Calculated properties

Crystal & Method & Interface energy [J/m²] \\
\hline
Au3Cu on top of 4H-SiC(000-1) & r²SCAN & 1.25 \\
Sc5Si3 on top of InAlP2(110) & r²SCAN & -0.42 \\
VB2 on top of 3C-SiC(001) & r²SCAN & 2.39 \\
Mg2Y on top of GaN(0001) & r²SCAN & -0.70 \\